DFT results

When a Sr–Cu defect pair (Sr(Hf)–Cu(i)) in monoclinic HfO2 (charge 0, spin 1/2, about C1 symmetry, nucleus: O with 1 Cu at 1.91 Å, 2 Hf at 2.04 to 2.14 Å and 1 Sr at 2.36 Å, 1.91 Å from the atom with the most spin) is calculated with HSE06, the smallest-magnitude principal value of the ¹⁷O hyperfine tensor is -24.0 MHz, the intermediate-magnitude principal value of the ¹⁷O hyperfine tensor is -24.2 MHz, the principal component of A(¹⁷O) with the largest absolute value is -71.8 MHz and the core-polarisation term of the isotropic ¹⁷O HFCC is 12.5 MHz.